Calculated properties

| Crystal | System | Theory | Remark | Result |
|---|---|---|---|---|
| gallium arsenide | Si diffusing interstitially, path: the lowest for long-range travel, charge +2 | r2SCAN meta-GGA | this method missed its lab check | lowest principal value of the saddle's elastic dipole less the ground state's orientation average (positive if it expands the crystal) -7.5 eV; middle principal value of the saddle's elastic dipole less the ground state's orientation average (positive if it expands the crystal) -1.1 eV; highest principal value of the saddle's elastic dipole less the ground state's orientation average (positive if it expands the crystal) 14.8 eV |
| bare Ru(0001) | reaction Ru(EtCp)2 → C14H17Ru* + H* (by C-H scission; Ru(EtCp)2 = bis(ethylcyclopentadienyl)ruthenium) at a full inhibitor layer of trichloro(propyl)silane (bound by Si(nPr)Cl3 → SiC3H7Cl* + 2 Cl*; 1.3 per nm²), 1.57 nm² cell, gas at 10 Pa | transition-state theory on rev-vdW-DF2//r2SCAN+rVV10 | not checked against measurements; from a constrained structure, not a true saddle; the inhibitors move aside, over an unknown barrier; with estimated vibrations | log10 of the net rate per site in s⁻¹, ignoring competing reactions (150 °C) 4.2; log10 of the net rate per site in s⁻¹, ignoring competing reactions (250 °C) 4.1; log10 of the net rate per site in s⁻¹, ignoring competing reactions (350 °C) 4.1 |
| bare a-Al2O3 | surface Al atom (bonded to 4 O, and to O of the adsorbate; 2.4 Å below the adsorbate-free surface's top heavy atom) beside intact adsorbed H2O, 0.90 nm⁻² coverage | r2SCAN ΔSCF on r2SCAN+rVV10 geometries | one small patch, and a learned potential made the glass; its calibration, in a metal, may not carry over; at best metastable, as a reacted form is lower | core-level Al 2p3/2 binding energy (from the vacuum level of the adsorbate-free surface, calibrated to one measured line) 80.39 eV |
| Ir(acac)2 adsorbed on Si-terminated IrSi(011) (axes b < a < c) | acac: acetylacetonate | rev-vdW-DF2 | - | shortest bond from adsorbate Ir to surface Si 2.25 Å; shortest bond from adsorbate Ir to surface Ir 2.65 Å; shortest bond from adsorbate O to surface Si 1.71 Å; longest C-C bond length within the adsorbate 1.50 Å; longest C-O bond length within the adsorbate 1.33 Å; longest Ir-O bond length within the adsorbate 2.11 Å |